Formula & System & Theory & Remark & Standard Gibbs energy change at 25 °C [kJ/mol] \\
\hline
aqueous conversion of [In(C2H4NO2)2(H2O)2]⁺ (octahedral, singlet, ligand bound by 2 amine N and 2 carboxyl O) to [In(C2H4NO2)2(H2O)3]⁺ (capped octahedral, singlet, ligand bound by 2 amine N and 2 carboxyl O) & balanced by liquid water; ligand, in any protonation state: glycinate & PBE0-D3(BJ)/SMD//B3LYP-D4 with no outer waters & not checked against measurements & 24.7 \\
the aqueous conversion of [WF6(H2O)] (capped trigonal prismatic, singlet) to [WF6(H2O)2] (dodecahedral, singlet) & balanced by liquid water & r2SCAN-D4/SMD//B3LYP-D4 with no outer waters & not checked against measurements & 10.8 \\
aqueous conversion of [MoO2(C2H5O2)(OH)(H2O)] (distorted octahedral, singlet, ligand bound by 1 alcohol O and 1 alcohol OH, protonated at coordinated alcohol O) to [MoO2(C2H6O2)(OH)2] (trigonal bipyramidal, singlet, ligand bound by 1 alcohol OH, protonated at alcohol O and coordinated alcohol O) & balanced by liquid water; ligand, in any protonation state: ethylene glycol & r2SCAN-D4/SMD//B3LYP-D4 with no outer waters & not checked against measurements & 14.4 \\
the aqueous conversion of [GaF2(OH)(H2O)3] (octahedral, singlet) to [GaF2(OH)(H2O)2] (trigonal bipyramidal, singlet) & balanced by liquid water & LC-ωPBE-D3(BJ)/SMD//B3LYP-D4 with no outer waters & not checked against measurements & -14.5 \\